Calculated properties

formula & space group & case & theory & remark & result \\
\hline
CH₃CH₂I(ads) → CH₂CH₂I(ads) + H(ads) on Ru(0001) with 1.3 nm⁻² of preadsorbed 2,4-dimethylpentadienyl & - & 1.59 nm² cell, dmpd: 2,4-dimethylpentadienyl & r²SCAN+rVV10//rev-vdW-DF2 & the same calculation in rev-vdW-DF2 missed its lab check on clean surfaces' barriers; any barrier to entering the layer is left out; the saddle is mainly another motion than the bond's breaking; a reactant or product has no intact minimum; further bonds break past the saddle & transition-state energy relative to the gas-phase reactant -1.30 eV \\
Mo (molybdenum) & Im3̄m & ordered alloy with P on 1 of 16 Mo sites, neutral Mo₁₅P supercell, space group Pm-3m, uniaxial tension along [100], transverse stresses relaxed & r²SCAN & - & true stress at 1% tensile strain 3.20 GPa; true stress at 2.5% tensile strain 7.61 GPa; true stress at 5% tensile strain 13.9 GPa; true stress at 7.5% tensile strain 19.1 GPa; true stress at 10% tensile strain 23.1 GPa; true stress at 12.5% tensile strain 24.9 GPa \\
Si_W-V_S defect pair in a free-standing 2H-WS₂ monolayer & - & - & HSE & such values missed their lab check & donor level (+1/0) above E_v 0.22 eV; donor level (+1/0) below E_c 2.14 eV; vacuum-aligned ε(+1/0) -5.89 eV; acceptor level (0/−1) above E_v 1.59 eV; acceptor level (0/−1) below E_c 0.77 eV; vacuum-aligned ε(0/-1) -4.52 eV \\
H diffusion along the coincidence interface of Cu(111) with β-Si₃N₄(0001) & - & 9:1 coincidence cell, rotation angle 0°, Si₃N₄ strained by -0.3% and -0.3% & r²SCAN & this method missed its lab check; an idealized interface & E(substitutional H) − E(most stable H state there) 0.48 eV; energy of interstitial H above the most favourable H configuration there 0.00 eV \\
a-InGaZnO₄ at a low density of 5.24 g/cm³ & - & Ga atom (with a share of the trapped electrons; neighbours O at 1.86, 1.88 and 1.89 Å; nearest metal Zn at 2.59 Å; 1.56 Å from the defect) at an O vacancy with one H 2.4 Å away (charge -1; as H on metal; the missing O was bonded to 1 Ga and 2 Zn; the metals nearest to the vacant site are Zn at 1.5 Å, Ga at 1.6 Å, Zn at 1.6 Å, Zn at 3.5 Å and Ga at 3.6 Å) & r²SCAN & a learned potential made the glass; metals trap two of the electrons, and in HSE06 such forms are almost never as stable as charge +1 & change in atomic-sphere s occupancy Δn_s (same atom, with the defect minus without) 0.06 \\
α-aluminium oxide & R3̄c & complex of Mg incorporated on the Al sublattice and Cu at an interstitial site, most favourable atomic arrangement for each defect charge & r²SCAN & not checked against measurements & lowest eigenvalue of the elastic dipole tensor in charge state 0 (positive for lattice expansion) 18.2 eV; median of the three elastic dipole tensor eigenvalues for the defect with charge 0 (positive when the crystal tends to expand) 18.2 eV; elastic dipole tensor, max. principal value (q = 0, > 0 for expansion) 27.7 eV \\
Al (aluminium) & Fm3̄m & randomly placed As atoms on Al sites, defect-to-lattice-site ratio 2.9:100 & r²SCAN on PBEsol geometries & - & N(E_F) 0.38 states/(eV atom) \\
gaseous AsH(NEtMe)2 & - & name: bis(ethylmethylamino)arsine & ωB97X-D3(BJ) & - & As–H interatomic distance (central atom to ligand) 1.523 angstrom; As–N interatomic distance (central atom to ligand) 1.837 angstrom; θ(H–As–N) 93 degrees; N-As-N bond angle 109 degrees \\
BPSG with an atomic ratio B:P:Si = 3:2:14 (modeled as Si₂₈B₆P₄O₇₅) & - & reaction P-O + HCl → P-Cl + H-O of one molecule with one P-O bond, local environment of one typical 1.56 Å bond: 4 O around the attacked P, 1 P and 1 Si around the departing O, with a 147° bond angle at the latter & transition-state theory on r²SCAN+rVV10 & not checked against measurements; the glass is a bond-switching model; rough, as the saddle's unstable mode wasn't resolved; no tunnelling or back reaction & log10(A/s⁻¹) at 25 °C (ZPE term included in A) 12.2; log10(A/s⁻¹) at 400 °C (ZPE term included in A) 12.5; log10(A/s⁻¹) at 900 °C (ZPE term included in A) 12.6 \\
4H-carborundum & - & complex of Sc incorporated on the Si sublattice and O at an interstitial site, 4H polytype, charge 0, spin 1/2, on the quasi-cubic site of Si, about Cs symmetry, nucleus: Sc with 1 O at 2.03 Å and 5 C at 2.08 to 2.77 Å, part of the defect, 2.42 Å from the atom with the most spin & DD-PBE0 on HSE06 geometries & transition-metal guests' couplings missed their lab check & Fermi contact hyperfine coupling of ⁴⁵Sc -23.1 MHz; ⁴⁵Sc dipolar hyperfine coupling constant T (A_∥ = a_iso + 2T) 5.30 MHz \\
bare β-Ga2O3(010) & - & ordered monolayer of the phosphonic acid C10H6F17O3P (R-PO(OH)2 → RPO3H* + H*, R = 1H,1H,2H,2H-perfluorodecyl, H* on a surface anion), 1.46 molecules per nm², 1 per cell & rev-vdW-DF2 & this kind of calculation missed its lab check; protons moved, so the layer isn't quite the equation's product & monolayer height, measured from the uncoated surface's highest atom to the molecules' highest atom with H omitted 8.3 angstrom \\
(110) surface of tantalum carrying 0.8 Cl per nm² on the terrace & - & etch step *TaCl + *Cl → TaCl2(g) (the Ta is an adatom, and takes Cl from the terrace), periodic surface cell, 1.23 nm² in area & r²SCAN+rVV10 & not checked against measurements; a higher saddle may lie on the way; the open-shell product is less sure & highest overall barrier between any state and a later state, with the desorption step counted 6.05 eV \\
monoclinic zirconium oxide & P2₁/c & complex of Ti incorporated on the Zr sublattice and an O interstitial, charge -2, atom: O with 3 Zr at 2.07 to 2.20 Å and 5 O at 2.38 to 2.63 Å, part of the defect & r²SCAN ΔSCF & such values missed their lab check & ΔE_B(O 1s) relative to the perfect-crystal O site average -1.30 eV; initial-state O 1s binding-energy shift with respect to the O site average in the pristine crystal -1.13 eV; core-hole screening component of the O 1s XPS chemical shift with respect to the mean over oxygen sites in the defect-free crystal -0.17 eV \\
zinc-blende GaAs & F-43m & S on As's site next to a vacancy of Ga, charge -2, C3v symmetry & PBEsol at r²SCAN's lattice & - & mean S–Ga distance over 3 neighbors of the defect S atom in a 64-site cell with one k-point 2.381 angstrom \\
Ge(100)-(2×1), with one H on each dimer atom & - & gain peak (mostly the N-C stretch of CH3 bonded to N; the lower in wavenumber of 2 such) in the infrared difference spectrum (after less before, reacting groups only, field normal to the surface, 20 cm-1 line width) of the step Ge-H* + Hf(NEtMe)4 → Ge-Hf(NEtMe)3* + HNEtMe, 1.3 nm² cell & r²SCAN+rVV10 & not checked against measurements; the product may have lower forms & increase in I_IR per cell, reported as one line of the same peak amplitude 16 km/mol \\
clean monoclinic HfO₂(001) slab & - & O atom (bonded to C, and to Hf of the surface) of intact adsorbed CO2, surface coverage 0.95 nm⁻² & r²SCAN+rVV10 & the surface is metastable, as it has a lower form & internuclear distance of the oxygen-carbon bond 1.25 angstrom; interatomic distance of the O-Hf bond (adsorbate to substrate) 2.29 angstrom; height h above the top non-H atom of the adsorbate-free slab 0.8 angstrom \\